SiH3 on Ru(0001) with every fcc hollow filled by H, molecular adsorption, coverage 0.99 nm⁻²
functional: rev-vdW-DF2
remark: a bond of the surface opens
shortest bond from adsorbate Si to surface Ru: 2.45 Å